First-principles data

r2SCAN run on scandium interstitial in methylated silica glass (SiCOH) with two methyls per three silicon atoms, q = +1, ensemble mean over amorphous models, lowest-energy site in each (remark: this method missed its lab check; the glass is a bond-switching model) finished: distance from Sc to its nearest atom = 1.86 Å
PBEsol run on Pt in Fm-3m, Sc solute substituting for Pt at the 60° dislocation with Burgers vector 1/2⟨110⟩, b = 1/2⟨110⟩, line direction ⟨110⟩, slip plane (111), defect spacing of 8.3 Å along the line finished: distance from Sc to its nearest atom (in the bulk) = 2.74 Å, Löwdin charge of Sc (in the bulk) = 0.24 e